{"compound": "fluorine substituting for oxygen in amorphous InGaZnO4", "system": "oxygen position formerly bound to zinc (1.91 Å) and indium (2.16, 2.16, 2.29 Å), electron chemical potential at the CBM, atomic references ½F2 and ½O2", "method": "HISS", "remark": "a learned potential made the glass; not checked against measurements; one site in one model; includes a lasting rearrangement of the glass", "defect formation energy E^f[X^q] for q = -1 [eV]": 1.34}
{"compound": "atomic H adsorbed on Rh(211) precovered with 7.5 O per nm²", "system": "1.07 nm² cell", "method": "RPBE//rev-vdW-DF2", "remark": "the same calculation in rev-vdW-DF2 missed its lab check on clean surfaces", "reaction energy of formation from gaseous H2 [eV]": -0.18, "adsorption energy relative to that on the clean surface (positive = destabilized) [eV]": 0.25}
{"compound": "CH3C(O)O adsorbed on Ru(10-11)", "method": "optB88-vdW//rev-vdW-DF2", "remark": "the same calculation in rev-vdW-DF2 missed its lab check", "formation energy relative to CH4(g), H2O(g) and H2(g) [eV]": 0.65}
{"compound": "MoF adsorbed on the Si-terminated (10-11) surface of hexagonal MoSi2", "method": "RPBE//rev-vdW-DF2", "remark": "the same calculation in rev-vdW-DF2 missed its lab check", "formation energy, ΔE_form, using solid Mo, HF gas and H2 gas as references [eV]": -0.80}
{"compound": "Ir(C2H4)2Cp adsorbed on Ir(211)", "method": "optB88-vdW//rev-vdW-DF2", "remark": "the same calculation in rev-vdW-DF2 missed its lab check; some starts fell apart, so it may be short-lived", "formation energy (against Ir(C2H4)2Cp(g)) [eV]": -3.51, "formation energy, ΔE_form, using solid Ir, CH4 gas and H2 gas as references [eV]": 7.24}
{"compound": "SiH3(ads) on Cl-precovered Mo(110) with an Cl areal density of 5.3 × 10^14 cm⁻²", "system": "1.12 nm² surface supercell", "method": "optB88-vdW//rev-vdW-DF2", "remark": "the same calculation in rev-vdW-DF2 missed its lab check on clean surfaces; the layer rearranges into a higher form than its reference, and a lower one may exist", "formation energy relative to SiH4(g) and H2(g) [eV]": -1.38, "adsorption energy relative to that on the clean surface (positive = destabilized) [eV]": 0.58}
{"compound": "an interstitial N2 molecule in amorphous In-Zn oxide (In:Zn = 2:1)", "system": "mean over sites beside voids, Fermi level at the conduction band minimum, against N2 gas", "method": "DD-PBE0", "remark": "a learned potential made the glass; not checked against measurements; without dispersion", "defect formation energy E^f[X^q] for q = 0 [eV]": 1.51}
{"compound": "F_O defect in a-In-Ga-Zn-O with a cation ratio of In:Ga:Zn = 1:4:1", "system": "averaged over sites, E_F = CBM, ½F2 and ½O2 references", "method": "DD-PBE0", "remark": "a learned potential made the glass; not checked against measurements", "defect formation energy E^f[X^q] for q = +1 [eV]": 0.08}
{"compound": "Ir(CH3C(O)CHC(CH2)O)(CO)2 on Al/Ir-terminated IrAl(110)", "method": "optB88-vdW//rev-vdW-DF2", "remark": "the same calculation in rev-vdW-DF2 missed its lab check", "energy of formation from Ir(s), CH4(g), H2O(g) and H2(g) [eV]": 6.74}
{"compound": "isolated Cu adatom on an (111)-oriented fcc Cu surface", "system": "bulk-terminated surface", "method": "DFT-PBEsol", "remark": "not checked against measurements", "formation energy with respect to the bulk [eV]": 0.94}
{"compound": "interstitial O in amorphous In2O3", "system": "at a site where it rests at charge 0 as a peroxide ion, with O bonded to In at 2.21 Å, In at 2.45 Å, In at 2.57 Å, and O bonded to In at 2.18 Å, In at 2.23 Å, Fermi level at the conduction band minimum, against ½O2", "method": "DFT-HSE06", "remark": "a learned potential made the glass; not checked against measurements, and a related check on crystals missed; one site in one model", "defect formation energy E^f[X^q] for q = 0 [eV]": 0.26, "defect formation energy E^f[X^q] for q = -2 [eV]": -0.57}
{"compound": "BO on Al-terminated Al3Ti(110)", "method": "rev-vdW-DF2", "remark": "this method missed its lab check", "formation energy relative to BH3(g), H2O(g) and H2(g) [eV]": -1.94}
{"compound": "amorphous indium zinc oxide (In:Zn = 1:5 in atomic ratio) with interstitial fluorine", "system": "fluoride site at q = -1, F–Zn bond lengths 1.95, 2.04 and 2.10 Å, E_F at the CBM, referenced to ½F2", "method": "DFT-r2SCAN", "remark": "a learned potential made the glass; not checked against measurements; one site in one model", "defect formation energy E^f[X^q] for q = -1 [eV]": -2.64}
{"compound": "Co(CH3C(O)CHC(CH2)O)(acac) adsorbed on Co(0001)", "system": "acac: acetylacetonate", "method": "RPBE//rev-vdW-DF2", "remark": "the same calculation in rev-vdW-DF2 missed its lab check", "energy of formation from Co(s), CH4(g), H2O(g) and H2(g) [eV]": 14.60}
{"compound": "F_O defect in a-In-Ga-Zn-O with a cation ratio of In:Ga:Zn = 3:1:2", "system": "O site coordinated by one Ga (1.85 Å), two Zn (2.02, 2.05 Å) and one In (2.11 Å) in the pristine host, Fermi level at CBM, relative to ½F2 and ½O2", "method": "HISS", "remark": "a learned potential made the glass; not checked against measurements; one site in one model; the ion has left its site, so it's more like an interstitial near a neutral vacancy; includes a lasting rearrangement of the glass", "defect formation energy E^f[X^q] for q = -1 [eV]": 0.65}
{"compound": "CN(ads) on Al3Sc(111) with Al/Sc termination", "method": "RPBE//rev-vdW-DF2", "remark": "the same calculation in rev-vdW-DF2 missed its lab check; the surface itself rearranges", "formation energy relative to CH4(g), NH3(g) and H2(g) [eV]": 2.73}
{"compound": "AlH(CH3) adsorbate on γ-phase TiAl(110) with Al termination", "method": "r²SCAN+rVV10//rev-vdW-DF2", "remark": "the same calculation in rev-vdW-DF2 missed its lab check; the slab's lower magnetic state isn't used", "formation energy relative to Al(s) and CH4(g) [eV]": -0.37}
{"compound": "Ti(HF)(NH)F adsorbed on N/Ti-terminated TiN(100)", "method": "optB88-vdW//rev-vdW-DF2", "remark": "the same calculation in rev-vdW-DF2 missed its lab check; some starts fell apart, so it may be short-lived", "energy of formation from Ti(s), HF(g), NH3(g) and H2(g) [eV]": -3.23}
{"compound": "SiH3 adsorbed on Si/Ti-terminated C54-TiSi2(131) (axes a < b < c)", "method": "optB88-vdW//rev-vdW-DF2", "remark": "the same calculation in rev-vdW-DF2 missed its lab check", "formation energy relative to SiH4(g) and H2(g) [eV]": -1.31}
{"compound": "Co(CH2CHCH2)(CO) on Si-terminated CoSi2(111)", "method": "RPBE//rev-vdW-DF2", "remark": "the same calculation in rev-vdW-DF2 missed its lab check", "energy of formation from Co(s), CH4(g), H2O(g) and H2(g) [eV]": 4.61}
{"compound": "adsorbed CH2NH2 on the silicon-terminated (210) surface of HfSi (indexed with b < c < a)", "method": "r²SCAN+rVV10//rev-vdW-DF2", "remark": "the same calculation in rev-vdW-DF2 missed its lab check", "formation energy relative to CH4(g), NH3(g) and H2(g) [eV]": 0.59}